According to DFT (r2SCAN), LuMgPO in R-3m, no. 166 has a mass density of 6.032 g/cc, a nearest-neighbor distance averaged over all atoms of 2.294 angstrom, an a-axis length of 3.960 angstrom, a lattice parameter c of 29.94 angstrom and a ⟨d⟩ from the Mg site to its 7 NNs of 2.699 angstrom.